{"compound": "Hf0.5Zr0.5O2:Al,Y (P21/c monoclinic), Al on 6.25% and Y on 6.25% of cation sites, compensating vacancies on 3.12% of O sites", "system": "0 GPa, Hf14Zr14Al2Y2O62 quasirandom supercell, single configuration", "method": "HSE06 on r2SCAN+rVV10 geometries", "remark": "not checked against measurements", "offset of the highest occupied level from that of the polar Pca2_1 phase, aligned at the anions [eV]": 0.08, "ΔEC relative to the polar Pca21 phase (aligned at the anions) [eV]": 0.22}